Computed values

At the r2SCAN+rVV10 level, monolayer NbOCl2 in the NbOI2 structure (at +2% strain along the halogen-bridged axis with the other axis held, relaxed from a polar start) (remark: not checked against measurements) shows a shortest Nb–O bond length for 6-coordinate Nb of 1.82 angstrom, a longest Nb-O distance for 6-coordinate Nb of 2.05 angstrom, a shortest Nb–Cl bond length for 6-coordinate Nb of 2.45 angstrom and a longest Nb-Cl distance for 6-coordinate Nb of 2.54 angstrom.